First-principles data

ScInSe₂O₆F₂ in Pm by r²SCAN -> atomic volume 14.7 Å³/atom
LaSn₂ in I4₁/amd by DFT-LDA -> atomic volume 29.1 Å³/atom
BaHBrCl in Pm by r2SCAN+D4 -> atomic volume 26.8 Å³/atom
Al₄GeHfO₁₀ in Amm2, at 10 gigapascals by PET-MAD-S 1.6 (machine-learned potential) -> atomic volume 10.0 Å³/atom